First-principles data

* TaZr3Hf3N8 in R-3m, neutral tantalum-on-zirconium antisite (Ta_Zr), simulation box of 30 atoms: r²SCAN density of states within about 0.4 eV of the Fermi energy 0.298 states/eV per atom
* Ta6Nb2CN3 in P2/m: HSE03 density of states within about 0.4 eV of the Fermi energy 0.360 states/eV per atom
* IrGe4 in P3121, antimony-on-iridium substitution (Sb_Ir), substitution level 1/6: r²SCAN+SOC density of states within about 0.4 eV of the Fermi energy 0.279 states/eV per atom
* AlB2-type ScB2 in P6/mmm, Pb substituting for Sc, 1 in 8: LDA (VWN) density of states within about 0.4 eV of the Fermi energy 0.318 states/eV per atom